Simulation summary

| formula | case | functional | remark | result |
|---|---|---|---|---|
| slab model of the orthorhombic Pca21 HfO$_{2}$ (101) surface (free-standing, 8 cation layers) | polar axis c, with 2 × (F⁻ added on the positive face and O replaced by F on the negative face) per 36 Å² cell | one-shot HSE06 on r²SCAN+rVV10 orbitals and geometries | not checked against measurements; includes the effect of the field from its faces' net charge; it may have no barrier to the lower form; only metastable | area-normalized excess energy ΔE/2A (average of both faces, relative to the crystal and free HF and H$_{2}$O at 0 K) 0.824 J/m2; total energy referenced to the monoclinic (P21/c) bulk crystal and isolated HF and H$_{2}$O at T = 0 K 305.8 meV per cation; total-energy change from the pristine slab per charge pair introduced at the surfaces, with HF as reactant and H$_{2}$O as product (negative = exothermic) -2.516 eV |
| slab model of the orthorhombic Pca21 Hf$_{0.5}$Zr$_{0.5}$O$_{2}$ (001) surface (free-standing, 6 cation layers) | polar axis c, Hf and Zr in alternate planes, with 1 × (O added as a peroxide) on each face per 26 Å² cell, faces named by its polarization as cut | HSE06 on r²SCAN+rVV10 geometries | not checked against measurements; the film left that phase as it relaxed, and what it became depends on the search | surface excess energy per unit area relative to the parent crystal and gaseous O$_{2}$ at 0 K, averaged over both sides 1.492 J/m2; E − E$_{ref}$ (ref.: bulk monoclinic P21/c with isolated O$_{2}$ at 0 K) 477.6 meV per cation; E$_{vac}$(P+ face) − E$_{vac}$(P− face) 0.00 eV |
| slab model of the orthorhombic Pca21 ZrO$_{2}$ (011) surface (free-standing, 8 cation layers) | polar axis c, with 3 HCl taken up on each face per 38 Å² cell | PBEsol on r²SCAN+rVV10 geometries | not checked against measurements; includes the effect of the field from its faces' net charge; it may have no barrier to the lower form; only metastable | surface excess energy per unit area relative to the parent crystal and gaseous HCl at 0 K, averaged over both sides -0.060 J/m2; E − E$_{ref}$ (ref.: bulk monoclinic P21/c with isolated HCl at 0 K) 34.6 meV per cation |